gaseous Fe(dmp)3, dmp: 3-dimethylaminopropyl | ωB97M-V//PBE0-D3(BJ) (remark: a ground state's spin is unsure) | spin multiplicity of the ground state 4
adsorbed AlH2(CH3) on Al-terminated RuAl(100) | RPBE//rev-vdW-DF2 (remark: the same calculation in rev-vdW-DF2 missed its lab check on binding energies) | harmonic ΔG_ads at 200 °C, 10 Pa -0.53 eV | harmonic ΔG_ads at 300 °C, 10 Pa -0.26 eV | harmonic ΔG_ads at 400 °C, 10 Pa 0.01 eV
[1-10] Σ3 asymmetric tilt GB of face-centered cubic Ir, boundary plane (7 7 -11)/(-5 -5 13) | r2SCAN | smallest distance between two Ir atoms 2.60 Å
AlF3_ads → AlF2_ads + F_ads on aluminum-terminated Al3Ta(110) | RPBE//rev-vdW-DF2 (remark: this method puts whole depositions too far uphill) | energy of reaction with all species adsorbed separately 0.76 eV
decomposition of surface-bound BH2OC(CH3)(CHC(CH3)(O)) to adsorbed acetylacetonate and adsorbed BH2 on ruthenium (10-11), acac: acetylacetonate | rev-vdW-DF2 (remark: not checked against measurements) | energy of reaction with all species adsorbed separately -0.39 eV
substoichiometric polar Pca2_1 HfO2 with uncompensated oxygen vacancies occupying 6.25% of the O sublattice, cell and ions relaxed to zero stress, Hf32O60 cell, single-domain state, 1 along the long axis, 3 along P measured from the fluorite phase | r2SCAN+rVV10 (remark: not checked against measurements) | piezoelectric tensor component e33 -2.00 C m⁻² | piezoelectric tensor component e31 -1.34 C m⁻² | piezoelectric tensor component e32 -1.46 C m⁻² | piezoelectric tensor component e15 -0.12 C m⁻² | piezoelectric tensor component e24 0.68 C m⁻²
a-In-Ga-O (cation ratio In:Ga = 3:1), In atom (bonded to 5 O; 3.26 Å from the defect) at an O vacancy holding two H (charge 0; as two H on metals; the missing O was bonded to 3 In; nearest metals In at 1.9 Å, In at 2.1 Å, In at 2.1 Å, In at 3.7 Å and In at 3.7 Å) | r2SCAN (remark: not checked against measurements; a learned potential made the glass; with the core hole its sign may differ) | initial-state ΔBE(In 1s) vs. the In mean in the defect-free film 0.15 eV | initial-state ΔBE(In 1s) vs. the same atom without the defect 0.12 eV
NH3 adsorbed on AlN(0001), with NH2 on three in four of the top Al atoms and NH3 on the rest, associative (non-dissociative) adsorption at 1.00 nm⁻² | RPA@PBEsol//r2SCAN+rVV10 (remark: not checked against measurements; the slab has an unscreened polarization field) | E_ads (negative for stable adsorption) -0.16 eV
gaseous tetrakis(dimethylamino)silane (Si(NMe2)4), Si atom (bonded to 4 N), isolated-molecule calculation | PBEsol ΔSCF on r2SCAN+rVV10 geometries | vacuum-referenced Si 2p3/2 core-level binding energy calibrated against one experimental peak 106.01 eV | Si 2p3/2 core-level shift with respect to Si bound to 4 H atoms in gaseous SiH4 -1.09 eV
ζ-Nb2O5, As interstitial, each chemical potential set to the energy per atom of the pure element | rev-vdW-DF2 with HSE06 band edges (remark: a lower state may be missing; an unsure finite-size correction; not checked against measurements) | defect formation energy at mid-gap -1.17 eV | preferred defect charge q with the electron chemical potential at mid-gap 5 e
initially bare cubic TaN(100) with 1.3 N per nm² removed and 3 F put in place of each, surface unit cell of 0.77 nm² | r2SCAN+rVV10 (remark: r2SCAN+rVV10's magnetism here may be an artefact; the starting surface has a lower form) | ⟨q_Bader⟩ before modification, surface Ta sites taking up 1 added F 1.90 e | mean net atomic charge (Bader) after modification, surface Ta with 1 added F neighbours 2.01 e | pre-modification average Ta–N back-bond distance (bonds that remain unbroken) at surface Ta sites that bind 1 added F 2.184 Å | mean d(Ta–N) of intact back bonds, post-modification, surface Ta with 1 added F 2.201 Å
diamond cubic Si, S substitutional, N↑ − N↓ equivalent to 0 μB at q = +2 and 1 μB at q = +1 | DD-r2SCAN (remark: such values missed their lab check) | reorganisation energy λ for q = +2, starting at the q = +1 equilibrium geometry 0.03 eV | mean number of phonons emitted (Huang–Rhys factor) on relaxing in charge state +2 from the charge +1 geometry 0.80 | 1D effective phonon energy ħΩ, charge +2, +2/+1 CCD 36 meV | reorganisation energy λ for q = +1, starting at the q = +2 equilibrium geometry 0.03 eV | mean number of phonons emitted (Huang–Rhys factor) on relaxing in charge state +1 from the charge +2 geometry 0.81 | 1D effective phonon energy ħΩ, charge +1, +2/+1 CCD 37 meV
gas-phase dissociative electron attachment e⁻ + IrCp(NMe3) → IrCp⁻ + NMe3 | PBE0-D3(BJ)//ωB97X-D3(BJ) (remark: not checked against measurements) | thermochemical threshold Eth(0 K) 0.65 eV
w-CoO(0001) with a bridging OH density of 5.7 × 10¹⁴ cm⁻² (Co native oxide model), reaction [C4H9S]* + MoCl5 → Cl* + [C4H9S]MoCl4 at a full inhibitor layer of butanethiol (bound by BuSH + OH* → C4H9S* + H2O; 5.7 per nm²), less one molecule per cell,, at a gas pressure of 10 Pa, in a 1.40 nm² simulation cell | transition-state theory on rev-vdW-DF2//r2SCAN+rVV10 (remark: not checked against measurements; from a constrained structure, not a true saddle; its electronic state is in doubt; the top may be a constrained point on the way into the layer; this method nearly closes the oxide's gap; with estimated vibrations) | log10 of the reaction probability per surface collision at 400 °C -8.9
Mo(110) (clean surface), N atom (in C6H6N; bonded to H and C, and to 2 Mo of the surface) of the adsorbed product of the step aniline → NHPh* + H* (aniline dissociates at a bond to H), adsorbed at a surface density of 0.89 × 10¹⁴ per cm² | RPBE ΔSCF on r2SCAN+rVV10 geometries (remark: not checked against measurements; the product may have lower forms) | core-level N 1s binding-energy shift (relative to N bonded to 2 H and C in gaseous aniline, after adding the adsorbate-free surface's work function) -2.26 eV
amorphous SiO2 with 4.1 OH per nm², carrying the product of O-H* + Mo(C6H6)2 → O-Mo(C6H6)(C6H6·H)*, reaction Mo(C6H6)(C6H6·H)* + H2 → MoH(C6H6)(C6H6·H)* + H* (with that H on an atom that held the fragment, and then MoC12H14 leaves to the gas), at a gas pressure of 10 Pa, in a 1.45 nm² simulation cell | transition-state theory on HSE06-D3(BJ)//r2SCAN+rVV10 (remark: not checked against measurements; a lower path may exist; an upper limit; one patch of a glass that a learned potential made; the precursor's own reaction is doubtful; the slab has a lower form; with estimated vibrations) | log10 of the net turnover frequency in s⁻¹ at 150 °C, neglecting competing reactions -5.1 | log10 of the net turnover frequency in s⁻¹ at 250 °C, neglecting competing reactions -2.8 | log10 of the net turnover frequency in s⁻¹ at 350 °C, neglecting competing reactions -1.6 | log10 of the net turnover frequency in s⁻¹ at 450 °C, neglecting competing reactions -0.9
bare Cu(111) slab, reaction AcOH → C2H3O2* + H* (by C-H scission; AcOH = acetic acid), at a gas pressure of 10 Pa, in a 0.88 nm² simulation cell | transition-state theory on rev-vdW-DF2//r2SCAN+rVV10 (remark: this method missed its lab check on sticking probabilities; with estimated vibrations) | log10 of the first-order rate constant for reaction of the adsorbed species, in s⁻¹, at 250 °C 1.4
Ga2InAu2 [#194], (10-11)-oriented single crystal, current direction [-12-10], completely diffuse boundary scattering at the surfaces | r2SCAN + a Boltzmann size-effect model (remark: not checked against measurements; its bulk resistivity comes from a calculation that missed its lab check) | 295 K resistivity of a 5 nm-thick film 19.3 micro-ohm cm | 295 K resistivity of a 10 nm-thick film 14.7 micro-ohm cm | 295 K resistivity of a 20 nm-thick film 12.1 micro-ohm cm
rock-salt YS, single-crystalline, (111) top surface, in-plane current with I ⟂ [10-1], specularity parameter p = 0 at all surfaces | r2SCAN + a Boltzmann size-effect model (remark: not checked against measurements; its bulk resistivity comes from a calculation that missed its lab check) | resistivity of a 5 nm wide square wire at 295 K 43.8 micro-ohm cm | resistivity of a 10 nm wide square wire at 295 K 33.1 micro-ohm cm | resistivity of a 20 nm wide square wire at 295 K 28.1 micro-ohm cm
AlH(CH3) adsorbed on Al/Ni-terminated NiAl(110) | rev-vdW-DF2 | minimum bond length from adsorbed-species aluminum to surface nickel 2.35 Å | shortest Al_ads–Al_surf distance 2.83 Å | minimum bond length from adsorbed-species hydrogen to surface nickel 1.55 Å | r(Al–C) within the adsorbate 1.96 Å | r(C–H) within the adsorbate 1.10 Å | r(Al–H) within the adsorbate 1.87 Å
extra Rh atom in OSG (SiCOH) with a methyl group on every Si, lowest-energy site per supercell, averaged over supercells | DD-PBE0 on r2SCAN geometries (remark: not checked against measurements; the glass is a bond-switching model; this method may prefer other sites) | trap level Et − Ev (+2/+1) 2.48 eV | trap level Et − Ev (+1/0) 4.91 eV
COOH_ads on platinum (111) | rev-vdW-DF2 (remark: this method missed its lab check) | formation energy relative to H2O(g), CH4(g) and H2(g) 1.35 eV
surface step CH2CHCH* + O* → CHCHCH* + OH* on the (211) face of rhodium | harmonic transition-state theory on RPBE//rev-vdW-DF2 | log10 of the site-normalized forward rate constant in s⁻¹ at unit coverages, 200 °C -0.6 | log10 of the site-normalized forward rate constant in s⁻¹ at unit coverages, 300 °C 1.7 | log10 of the site-normalized forward rate constant in s⁻¹ at unit coverages, 400 °C 3.4 | log10 of the reverse reaction rate per site in s⁻¹ at unit coverages and 300 °C -0.3
amorphous InGaZnO4, O atom (bonded to 2 In and 2 Ga; 3.00 Å from the defect) at an O vacancy (charge 0; the missing O was bonded to 1 In, 1 Ga and 1 Zn; nearest metals In at 1.4 Å, Ga at 1.6 Å, Zn at 2.3 Å, Zn at 2.8 Å and Zn at 3.0 Å) | HSE06 on r2SCAN geometries (remark: such values missed their lab check; a learned potential made the glass) | ¹⁷O quadrupolar coupling constant C_Q 2.33 MHz
gas-phase reaction InCl2(hmds) → InCl2 + hmds, hmds: bis(trimethylsilyl)amido | CCSD(T)//PBE0-D3(BJ) (remark: not checked against measurements) | enthalpy of bond dissociation at 298 K 332.8 kJ/mol
S-doped ferromagnetic Ni(111) (one Ni site substituted, 2.0 Å below the surface) | rev-vdW-DF2 | signed vertical distance of S above the clean slab's top atoms -1.65 Å | S offset from the lattice site 0.41 Å | shortest d(S–Ni) 2.21 Å | Bader charge on S -0.45 e | change in the slab's magnetic moment -2.2 μB | maximum atomic displacement d_max in the host 0.12 Å
wet-etch step in which aqueous OH⁻ breaks the Ge-H bond of SiGe (modeled as the cluster Ge(GeH3)2(SiH3)-H), reactants plus 3 explicit H2O, etchant conc. 1 M, direct non-adduct route | PBE0-D3(BJ)/SMD//B3LYP-D4 (remark: this method missed its lab check; the change with temperature is unreliable; ωB97M-V's barriers for Ge and SiGe are far above those from measured etch rates) | log10 of the pseudo-first-order Eyring rate constant per bond in s⁻¹ at 80 °C and 1 mol/L etchant -7.2
freestanding monolayer h-BN with Al substituted at the B site | HSE06 (remark: the conduction band edge is a weakly bound state; such values missed their lab check) | trap depth Ec − Et (0/−1) 0.98 eV
pair of neutral Mg and Ir atoms in vacuum, lowest state found, referenced to the free atoms | scalar-relativistic CCSD(T) (remark: not checked against measurements; lacks spin-orbit coupling, which matters here) | interaction energy at a separation of 1.5 Å 11.94 eV | interaction energy at a separation of 1.6 Å 7.549 eV | interaction energy at a separation of 2 Å 0.494 eV | interaction energy at a separation of 2.2 Å -0.775 eV
AlPt [#198], freestanding 0.73-nm-thick (100)-oriented thin film, 6 atomic layers thick, both Al/Pt surface layers 0.92 Å above the subsurface Al/Pt layer as cut | RPBE on rescaled r2SCAN geometries (remark: not checked against measurements) | excess energy with respect to bulk at 0 K 0.310 eV per atom | energy relative to bulk, normalised to the nominal surface area (T = 0 K) 1.22 J/m²
the aqueous conversion of [BaF(OH)(H2O)7] (distorted tricapped trigonal prismatic, singlet) to [BaF(OH)(H2O)6] (square antiprismatic, singlet), balanced by liquid water | LC-ωPBE-D3(BJ)/SMD//B3LYP-D4 with no outer waters (remark: not checked against measurements) | change in standard Gibbs free energy at 25 °C -21.5 kJ/mol
GaEt3 adsorbed on bare bixbyite In2O3(111), associative (non-dissociative) adsorption at 0.56 nm⁻² | r2SCAN+rVV10 | net QTAIM charge of the adsorbate 0.00 e | adsorbate-induced shift of the vacuum level -0.14 eV